* hydroxylated (101) face of α-cristobalite SiO2 with 4.9 OH nm⁻² present as single silanols, band of the O-H stretch of hydrogen-bonded OH bonded to Si (one mode per cell) at the reacting site before the step Y-O-H* + HfCl4 → Y-O-HfCl3* + HCl (earlier: YCp3 binds at O-H and loses Cp as CpH, then H2O replaces the grafted group's Cp with OH, releasing CpH (twice)), slab model with a cell area of 1.6 nm²: r2SCAN+rVV10 (remark: such values missed their lab check in r2SCAN+rVV10; one OH had gained or lost an atom beforehand, which the equation doesn't show; noisy force constants) harmonic frequency 3672 cm^-1, harmonic wavenumber with deuterium substituted for hydrogen 2675 cm^-1